crystal & case & method & result \\
\hline
gaseous Ga(hfac)3 & hfac: hexafluoroacetylacetonato & PBE0-D3(BJ) & d$_{min}$(Ga-O), central atom to ligand 1.950 angstrom; r$_{max}$(Ga–O), central atom to ligand 1.965 angstrom; IAO charge on the central Ga 1.20 e; Q$_{Bader}$ of the central Ga 2.10 e \\
gaseous Ga(dmamp)3 & dmamp: 1-dimethylamino-2-methyl-2-propoxo & PBE0-D3(BJ) & d$_{min}$(Ga-O), central atom to ligand 1.821 angstrom; r$_{max}$(Ga–O), central atom to ligand 1.842 angstrom; d$_{min}$(Ga-N), central atom to ligand 2.222 angstrom; r$_{max}$(Ga–N), central atom to ligand 4.373 angstrom; IAO charge on the central Ga 1.04 e; Q$_{Bader}$ of the central Ga 1.92 e \\